First-principles data

r2SCAN gives a P-for-Pb substitution in PbSn2Si5 (Cm) (sublattice concentration 1/4) a DOS near EF (about ±0.4 eV) of 0.142 states/eV per atom.
GFN1-xTB (tight binding) predicts that MoWNb2Se8 (Pmm2) (remark: doubtful: it relaxed to a cell whose proportions differ from the given one's by over 8%) has a DOS near EF (about ±0.4 eV) of 0.581 states/eV per atom.
r2SCAN gives a Nb-for-Hf substitution in C15 Zn2Hf (sublattice concentration 1/8) (remark: doubtful) a DOS near EF (about ±0.4 eV) of 0.821 states/eV per atom.
PBEsol predicts that Cd substituting for In in Au3In (Pmmn) (25% Cd) has a DOS near EF (about ±0.4 eV) of 0.308 states/eV per atom.